We ran DFT-r2SCAN on a Ga-on-As antisite defect neighboring Be substituting for Ga in zinc-blende GaAs (q = +1) (remark: the ground state's spin is unsure) and found that its net Bader charge of one gallium atom located 1.4 Å from the centre of the defect is 0.12 e, its net Bader charge of one arsenic atom located 2.6 Å from the centre of the defect is -1.03 e, its average Bader charge of 2 As atoms 2.9 Å from the defect center is -1.00 e, its average Bader charge of 2 Ga atoms 3.3 Å from the defect center is 0.45 e, its net Bader charge of one gallium atom located 3.9 Å from the centre of the defect is 0.58 e and its average Bader charge of 2 As atoms 4.1 Å from the defect center is -0.66 e.
When a surface Ga atom (bonded to 4 O; 4.7 Å below the adsorbate-free surface's top heavy atom) beside the adsorbed product of the step O-H* + O-AlMeCl* → (O)2AlCl* + CH4 (earlier: AlMe2Cl monomer binds at O-H and loses Me as CH4) on amorphous InGaZnO4 with 6.9 OH per nm² (coverage 0.86 per nm²) is calculated with r2SCAN on r2SCAN+rVV10 geometries (remark: one small patch, and a learned potential made the glass; the surface is metastable, as it has a lower form; the product may have lower forms), the ground-state q_Bader(Ga) is 1.90 e and the Ga Bader charge (core-hole state, incl. hole charge) is 2.28 e.
When a Ga atom (bonded to 3 C, and to O of the surface) of intact adsorbed GaMe3 on (111) facet of MgO, hydroxylated to 13.1 bridging OH per nm² (surface coverage 1.09 nm⁻²) is calculated with r2SCAN on r2SCAN+rVV10 geometries, the ground-state q_Bader(Ga) is 1.37 e, the Ga Bader charge (core-hole state, incl. hole charge) is 1.65 e and the change in adsorbate Bader electron population from the ground state to the core-hole state (overestimates electron transfer) is 0.15.
When substitutional Ga on the Nb site in amorphous Ni₆₀Nb₄₀ (site-averaged) is calculated with DFT-r2SCAN (remark: a learned potential made the glass), the atoms-in-molecules (AIM) charge on Ga is -0.08 e, the V_Bader(Ga) is 15.1 Å³, the magnetic moment of the gallium atom, m(Ga) is 0 μB and the shortest interatomic distance from Ga is 2.54 Å.